Simulation summary

Compound; Space group; System; Functional; Remark; Result; lab value
BaSb; C2/m; -; PBEsol+D3(BJ); -; "average DOS within approximately ±0.2 eV of the Fermi level 0.248 states/eV per atom; mean Fermi velocity ⟨v_F⟩ 2.823 10⁵ m/s"; -
BaCu₂SnGe; I4mm; +2.4% biaxial strain parallel to (001); mBEEF; -; average DOS within approximately ±0.2 eV of the Fermi level 0.414 states/eV per atom; -
Li2CuIn; F-43m; on the lattice of Li2AgIn; LAK; -; "average DOS within approximately ±0.2 eV of the Fermi level 0.330 states/eV per atom; mean Fermi velocity ⟨v_F⟩ 10.16 10⁵ m/s"; -
Pd₂NiSi₄; C2/m; [100] axis strained uniaxially by -0.8%; GGA-PBEsol; doubtful: it relaxed to a cell whose proportions differ from the given one's by over 8%; "average DOS within approximately ±0.2 eV of the Fermi level 0.334 states/eV per atom; strain energy per atom 0.174 meV per atom; applied uniaxial stress (σ > 0 for tension) -0.694 GPa"; -
NaVCoP₂; I4̄m2; -; MS-B86bl; -; "average DOS within approximately ±0.2 eV of the Fermi level 0.500 states/eV per atom; DOS spin polarization near E_F 3.42 %; maximum local spin moment 0.950 Bohr magnetons"; -
MnCo₂Ge; Fm3̄m; +1% biaxial strain parallel to (111); DFT-LDA; -; "average DOS within approximately ±0.2 eV of the Fermi level 0.330 states/eV per atom; mean Fermi velocity ⟨v_F⟩ 4.967 10⁵ m/s; DOS spin polarization near E_F 90.59 %; maximum local spin moment 3.253 Bohr magnetons"; unstrained MnCo2Ge (Fm-3m): ordered moment 3.61 μB (for Mn, spin moment, neutron scattering)
Mg₂ScHg; I4/mmm; -; HSE06 hybrid DFT; -; average DOS within approximately ±0.2 eV of the Fermi level 0.280 states/eV per atom; -
CoAg₂Cu₃; P3m1; -; r2SCAN meta-GGA; -; "average DOS within approximately ±0.2 eV of the Fermi level 0.427 states/eV per atom; maximum local spin moment 2.021 Bohr magnetons"; -